Q: What does DFT (PBEsol) give for the band of the bend of OH bonded to Si (mixed with the antisymmetric Si-O stretch of OH bonded to Si; 6 modes per cell) at the reacting site before the step O-H* + HfCl4 → O-HfCl3* + HCl on α-quartz SiO₂(0001) (9.7 geminal silanols nm⁻²) (1.4 nm² per periodic cell) (remark: not checked against measurements; rough, from few k-points)?
A: The total in-plane IR intensity per cell (both components added) is 450 km/mol.

Q: What does DFT (PBEsol) give for the band of the O-H stretch of weakly hydrogen-bonded OH bonded to two Hf (the higher in wavenumber of 2 such; one mode per cell) at the reacting site after the step O-H* + (O)2HfCl2* → (O)3HfCl* + HCl (earlier: HfCl4 binds at O-H and loses Cl as HCl, then the grafted group loses Cl as HCl to another O-H; one surface proton had also moved) on hydroxylated monoclinic HfO₂(001) slab carrying 7.6 bridging OH groups per square nanometer (1.1 nm² per periodic cell) (remark: not checked against measurements; the product may have lower forms)?
A: The per-cell infrared absorption intensity for light polarized normal to the surface is 23 km/mol.

Task: estimate the DFT (PBEsol) result for the band of the skeletal bend at N bonded to two C and two Ru (mixed with the antisymmetric Ru-N stretch of N bonded to two C and two Ru; skeletal bend at Ru bonded to N and 9 Ru; the lower in wavenumber of 2 such; one mode per cell) at the reacting site after the step Ti(NMe2)4 → Ti(NMe2)3* + NMe2* on bare (0001)-oriented Ru (1.0 nm² per periodic cell) (remark: not checked against measurements; the product may have lower forms).
Answer: per-cell infrared absorption intensity for light polarized normal to the surface 0.1 km/mol

Q: What does DFT (PBEsol) give for the band of the C-H stretch of CH3 bonded to C (the higher in wavenumber of 2 such; one mode per cell) at the reacting site before the step Et* → CH2=CH2* + H* (earlier: Et is adsorbed alone) on bare (110)-oriented Mo (1.1 nm² per periodic cell) (remark: not checked against measurements)?
A: The per-cell infrared absorption intensity for light polarized normal to the surface is 4.7 km/mol.

Task: estimate the DFT (PBEsol) result for the band of the bend of GeH bonded to Ge and two Si (2 modes per cell) at the reacting site after the step SiH2* → SiH* + H* (bridging neighbouring atoms of two dimers in one row (Ge and Ge)) on otherwise clean Si(001)-2×1 with a top layer of Ge (2.4 nm² per periodic cell) (remark: not checked against measurements; the product may have lower forms).
Answer: per-cell infrared absorption intensity for light polarized normal to the surface 0.0 km/mol

Task: estimate the rev-vdW-DF2 result for the band of the bend of NH bonded to three Al (the higher in wavenumber of 2 such; one mode per cell) at the reacting site after the step O-H* + HfCl4 → O-HfCl3* + HCl on AlN(10-10), with one OH on each top Al and one H on each top N (0.9 nm² cell) (remark: not checked against measurements; the product may have lower forms).
Answer: per-cell infrared absorption intensity for light polarized normal to the surface 0.0 km/mol

Task: estimate the r2SCAN+rVV10 result for the band of the symmetric Si-Cl stretch of Cl bonded to Si (mixed with the skeletal bend at Si bonded to two Cl, O and Si; the 3rd highest in wavenumber of 3 such; one mode per cell) at the reacting site before the step O-Si(SiCl3)Cl2* + H2O → O-Si(SiCl3)Cl(OH)* + HCl (earlier: Si2Cl6 binds at O-H and loses Cl as HCl; SiCl3 = trichlorosilyl) on amorphous InGaZnO4 with 6.9 OH per nm² (1.2 nm² cell) (remark: not checked against measurements; one small patch, and a learned potential made the glass).
Answer: per-cell infrared absorption intensity for light polarized normal to the surface 14 km/mol

Q: What does HSE06-D3(BJ) give for the band of the bend of OH bonded to Si (3 modes per cell) at the reacting site before the step O-H* + HfCl4 → O-HfCl3* + HCl on β-Si3N4(0001) with 6.0 OH and 6.0 NH per nm² (1.5 nm² cell) (remark: not checked against measurements)?
A: The per-cell infrared absorption intensity for light polarized normal to the surface is 86 km/mol.

Task: estimate the r2SCAN+rVV10 result for the band of the C-C stretch of CH bonded to two C (mixed with the bend of CH bonded to two C; the 2nd highest in wavenumber of 3 such; one mode per cell) at the reacting site after the step O-H* + SiPh(OMe)3 → O-SiPh(OMe)2* + MeOH on (0001)-oriented α-Al₂O₃ with a hydroxylated surface (15.3 bridging OH sites/nm²) (1.4 nm² per periodic cell) (remark: not checked against measurements; the product may have lower forms).
Answer: per-cell infrared absorption intensity for light polarized normal to the surface 0.0 km/mol

Task: estimate the DFT (PBEsol) result for the band of the antisymmetric deformation of CH3 bonded to N (the lower in wavenumber of 2 such; 2 modes per cell) at the reacting site before the step NMe2* + H* → HNMe2 (earlier: HNMe2 dissociates at a bond to H) on bare Rh(111) (1.0 nm² cell) (remark: not checked against measurements).
Answer: per-cell infrared absorption intensity for light polarized normal to the surface 0.0 km/mol